Task: estimate the r²SCAN result for an O atom (bonded to 2 Ga and 1 Zn; 1.81 Å from the defect) at interstitial H (charge +1; as a hydroxyl; nearest metals Zn at 2.4 Å, Ga at 2.5 Å, Ga at 2.6 Å, In at 2.8 Å and In at 3.0 Å) in underdense amorphous InGaZnO4 of density 4.75 g/cm³ (remark: such values missed their lab check; a learned potential made the glass; includes a lasting rearrangement of the glass).
Answer: C_Q(¹⁷O) 4.60 MHz and quadrupolar asymmetry parameter η_Q 0.88

Task: estimate the r²SCAN result for an O-site vacancy next to N at the O position in sapphire (Al2O3) (in the lowest-energy configuration along its migration path) (remark: a rival form or path lies close; not checked against measurements).
Answer: relaxation volume at charge +1, Fermi level at the top of the valence band 4.8 Å^3 and defect relaxation volume in charge state +1 at E_F = E_CBM 12.8 Å^3

Q: What does transition-state theory on HSE06-D3(BJ)//r²SCAN+rVV10 with a ωB97M-V cluster correction give for the reaction Si-H* + MoO2Cl2 → Si-MoO2Cl* + HCl (ligand exchange on a hydrogen-ended surface) on Si(100)-(2×1)-H with singly H-terminated dimer atoms (slab model with a 1.18 nm² lateral cell) (remark: not checked against measurements)?
A: The common logarithm of the rate constant in s⁻¹ for the adsorbed reactant to cross the barrier at 300 °C is 0.4 and the common logarithm of the rate constant in s⁻¹ for the adsorbed reactant to cross the barrier at 400 °C is 2.3.

Q: What does transition-state theory on r²SCAN+rVV10 give for the reaction [C5H14NSi]* + SiH2(NEt2)2 → NEt2* + [C5H14NSi]SiH2(NEt2)* (SiH2(NEt2)2 = bis(diethylamino)silane) at a full inhibitor layer of (dimethylamino)trimethylsilane (bound by SiMe3(NMe2) → SiC5H14N* + ½ H2; 2.0 per nm²) on bare tungsten(110) (lateral cell area 1.48 nm², under 10 Pa of gas) (remark: not checked against measurements; from a constrained structure, not a true saddle; with estimated vibrations)?
A: The log10(A / s⁻¹) for the reaction from the adsorbed state at 250 °C is 11.3 and the log10 k_fwd (k_fwd in s⁻¹, adsorbed reactant) at 250 °C is -27.2.

Task: estimate the optB88-vdW//rev-vdW-DF2 result for CH3C(CH3)NH2 on Rh(111) (remark: the same calculation in rev-vdW-DF2 missed its lab check).
Answer: ΔE_f (vs. CH4(g), NH3(g), H2(g)) 1.03 eV

Task: estimate the transition-state theory on rev-vdW-DF2//r²SCAN+rVV10 result for the reaction C3H9OSi* + H* → C3H10OSi at a full inhibitor layer of (dimethylamino)trimethylsilane (bound by SiMe3(NMe2) + H* → SiC3H9* + C2H7N; 2.0 per nm²) on β-Si3N4(0001) with 6.0 OH and 6.0 NH per nm² (1.50 nm² cell) (remark: r2SCAN+rVV10 missed its lab check on layers' densities and losses; no saddle was found; the product isn't quite the equation's; the slab has a lower form).
Answer: log10 of the net rate per site in s⁻¹ at 150 °C, for this reaction in the absence of competing ones -27.7, log10 of the net rate per site in s⁻¹ at 250 °C, for this reaction in the absence of competing ones -18.7, log10 of the net rate per site in s⁻¹ at 350 °C, for this reaction in the absence of competing ones -12.7 and log10 of the net rate per site in s⁻¹ at 450 °C, for this reaction in the absence of competing ones -8.3

Task: estimate the RPBE-D3//r²SCAN+rVV10 result for SiCl4 adsorbed on GaN(10-10), with one OH on each top Ga and one H on each top N (coverage 1.01 per nm², reacted: split into SiOHCl3 (with OH from the surface, unbound) and Cl (on Ga), 1 Si-Cl bond opened) (remark: not checked against measurements; other products may be lower).
Answer: E_ads for reactive adsorption from the gas phase (negative if exothermic) -1.50 eV

Q: What does r²SCAN-D4/SMD//B3LYP-D4 give for the aqueous cleavage of the Si-O bond of SiF3-OAs(OH)2 (a cluster model of arsenic-doped oxide) by water (extra explicit H2O: 3, medium: pure water, mechanism: associative) (remark: this method missed its lab check; in ωB97M-V/SMD it lies below a neighboring minimum, so is no barrier from that side)?
A: The TS2 free energy referenced to the free reactants (H-transfer step, T = 25 °C) is 0.6 kJ/mol and the ΔG(separated reactants → H-transfer TS3) at 25 °C is 7.3 kJ/mol.

Q: What does r²SCAN ΔSCF on r²SCAN+rVV10 geometries give for a surface O atom (bonded to H, and to O of the adsorbate; accepting an H bond from O, donating an H bond to O; 0.1 Å above the adsorbate-free surface's top heavy atom) beside reacted atomic O (turned into HO2 (with OH from the slab, on Si)) on α-cristobalite SiO2(101) with 4.9 single silanols per nm² (coverage 0.61 per nm²) (remark: its lab check passed, but had no case like this; other products may be lower)?
A: The initial-state O 1s chemical shift referenced to the substrate signal is 1.63 eV.

Q: What does RPBE give for InP in F-43m (in uniaxial strain normal to (110), lateral lattice held) (remark: not checked against measurements)?
A: The theoretical strength σ_th without Poisson contraction (uniaxial strain, first Cauchy stress peak) is 10.5 GPa and the ε_eng at peak tensile stress is 24 %.

Task: estimate the r²SCAN-D4//ωB97X-D3(BJ) result for the gas-phase dissociative electron attachment e⁻ + WOF4(AsH3) → WOF3(AsH3) + F⁻ (remark: not checked against measurements).
Answer: thermodynamic energy threshold E_thr at 0 K 2.12 eV

Task: estimate the rev-vdW-DF2 result for the reaction Ti(CH2)* → Ti* + CH2* on Si-terminated C54-TiSi2(111) (remark: this method missed its lab check; the saddle has no imaginary mode on a rigid slab).
Answer: activation barrier relative to the adsorbed reactant 0.82 eV

Task: estimate the LDA on r²SCAN geometries result for 1/2[1-10](111) slip in AsB in F-43m (on the shuffle plane) (remark: not checked against measurements).
Answer: unstable stacking fault energy γ_usf with in-plane relaxation also allowed 2818 mJ/m²

Q: What does RPBE//rev-vdW-DF2 give for the reaction AlH(CH3)2F* + RhF5* → Rh(CH3)F5* + AlH(CH3)F* on Al/Rh-terminated RhAl(110) (remark: this method puts whole depositions too far uphill; a pose with a barely broken bond is lower)?
A: The energy change of the surface reaction, each species adsorbed on its own is 0.57 eV.

Q: What does r²SCAN+rVV10//rev-vdW-DF2 give for breakdown of CHCHCHCHCHCH already adsorbed on molybdenum (110) into CHCHCHCH* and C2H2* (remark: not checked against measurements)?
A: The energy change of the surface reaction, each species adsorbed on its own is -1.14 eV.

Task: estimate the r²SCAN result for an In atom (bonded to 5 O and 1 H; to 6 O without the defect; 2.05 Å from the defect) at an O vacancy holding one H (charge -1; as H on metal; the missing O was bonded to 2 In and 1 Ga; nearest metals Ga at 1.6 Å, In at 1.9 Å, In at 2.3 Å, In at 3.2 Å and Zn at 3.3 Å) in a-InGaZnO (In:Ga:Zn = 1:2:1) (remark: not checked against measurements; a learned potential made the glass; metals trap two of the electrons, and in HSE06 such forms are almost never as stable as charge +1; without the cell's charged background, about 0.2 eV higher per unit of positive charge; with the core hole its sign may differ).
Answer: initial-state In 1s core-level binding energy shift relative to the In average in the defect-free film -0.12 eV and ΔE_B(In 1s, initial state) with respect to the same site in the defect-free cell 0.62 eV

Task: estimate the r²SCAN on r²SCAN+rVV10 geometries result for a C atom (bonded to 3 H and N; one of 6 alike) of intact adsorbed HfCp(NMe2)3 on hydroxylated monoclinic HfO2(-111), with 2.3 terminal OH and 2.3 bridging OH per nm² (coverage 0.76 per nm²).
Answer: Bader charge on C in the ground state 0.24 e, q_Bader(C) with the core hole (hole charge included) -0.83 e, Bader electrons gained by the adsorbate upon core-hole creation (overestimates the charge transfer) 0.12 and range (max − min) of C 1s shifts over like atoms in the initial-state approximation 0.36 eV

Task: estimate the r²SCAN on HSE06 geometries result for a Mg-site vacancy next to N at the O position in periclase (MgO) (charge -2, spin 1/2, about C4v symmetry, nucleus: O with 5 Mg at 1.97 to 2.05 Å, 3.11 Å from the atom with the most spin, mean of 4 alike) (remark: in a test radical the isotropic part was over 25% off the all-electron value).
Answer: ¹⁷O Fermi contact term -4.51 MHz and ¹⁷O axial hyperfine parameter b with A∥ = a + 2b -2.55 MHz

Q: What does r²SCAN+rVV10 give for the reaction Si-O + HF → Si-F + H-O of one molecule with one Si-O bond in vitreous Si2N2O (before reaction, with the molecule sitting by one 1.64 Å bond taken as typical, where the attacked silicon bonds to 1 O and 3 N and the departing oxygen bridges 2 Si at 122°) (remark: a learned potential made the glass)?
A: The Bader atomic charge Q of the attacked silicon centre is 3.11 e, the AIM charge on the departing oxygen atom is -1.64 e, the Bader effective charge of the F atom originating from the molecule is -0.80 e and the AIM charge on the hydrogen atom being transferred is 0.69 e.

Task: estimate the harmonic transition-state theory on RPBE//rev-vdW-DF2 result for CH3CH(CH3)NCHCHNC(CH)CH3(a) → CH3CH(CH3)NCCHNC(CH)CH3(a) + H(a) on CoAl(110)-Al/Co (remark: the program warned about an electronic state).
Answer: log10(k_f/s⁻¹) at 200 °C 6.5, log10(k_f/s⁻¹) at 300 °C 7.7, log10(k_f/s⁻¹) at 400 °C 8.5 and base-10 logarithm of the per-site reverse rate constant in s⁻¹ at 300 °C and unit coverages 2.4

Task: estimate the r²SCAN+rVV10//rev-vdW-DF2 result for CH2C(N)N(a) → CH2CN(a) + N(a) on NiSi(111)-Ni/Si (remark: the same calculation in rev-vdW-DF2 missed its lab check).
Answer: activation barrier relative to the adsorbed reactant 1.47 eV

Task: estimate the ωB97M-V//PBE0-D3(BJ) result for the gas-phase reaction Hf(CH3)2Cp2 → Hf(CH2)Cp2 + CH4 (remark: this method missed its lab check on main-group barriers).
Answer: activation enthalpy at 298 K (one step) 188.1 kJ/mol

Q: What does PBEsol ΔSCF on HSE06 geometries give for a Hf atom (bonded to 7 O at 2.05 to 2.37 Å; 5.8 Å into the amorphous HfO2 from the interface) in a stack of amorphous HfO2 on amorphous In3GaZn2O8 (remark: atoms' shifts narrowly missed their lab check; one small model of the interface; the frozen core made Hf's shifts 21% too large in test molecules)?
A: The Hf 4f binding energy shift relative to the average inside the amorphous HfO2 is 0.16 eV, the initial-state contribution to the Hf 4f core-level shift relative to the mean line inside the amorphous HfO2 is 0.17 eV and the Hf 4f binding-energy shift due to final-state effects (reference: average line inside the amorphous HfO2 film) is -0.01 eV.

Task: estimate the HSE06 (partly with r²SCAN force constants) + T-matrix and Boltzmann transport result for Ca on C's site in 3C-SiC in F-43m (charge +3, 1 unpaired electron, Ca relaxed off the site, no free-carrier scattering, 1e20 defects/cm³) (remark: the same calculation in r2SCAN missed its lab check on dopants that give free carriers; the defect's scattering is probably a little low; leaves out scattering by the defect's spin or reorientation; may not be converged in the phonon mesh; from a small supercell, whose images affect the defect strongly).
Answer: κ_lat at room temperature with the defect modeled as a pure force-constant perturbation 174 W m-1 K-1